DFT-r2SCAN gives the (11-20) face of indium aluminum arsenide (InAl2As3) in P3m1 (6.2 Å thick film) a theoretical smallest direct gap of 0.853 eV.
SevenNet-l3i5+D3(BJ) (machine-learned potential) gives ordered Ta0.5Nb0.5PO5 in P4mm a transverse speed of sound in a polycrystal of 3.570 km/s and an elastic Debye temperature of 514.4 K.
DFT (LDA) gives Hf2CN in R-3m a density of states within about 0.4 eV of the Fermi level of 0.234 states/eV per atom.
DFT-PBEsol gives SrCaGaTaO6 in I-4 a formation energy of -2.87 eV per atom.